Calculated properties

Calculations on Tm2GeI2 (R-3m) with r²SCAN+rVV10 shifted to the HSE06 gap yield a static index of refraction (electronic only) of 3.27, an optical dielectric constant of 10.7, a refractive index at 589 nm of 2.81, a double refraction at long wavelengths of 0.742, a birefringence Δn at 589 nm of 0.463 and a threshold energy for direct absorption of 1 per micrometer of 1.05 eV.

Calculations on Ca1 La1 Mn2 O6 (#31) with r²SCAN+U yield a net magnetization of 0.7 μB/atom.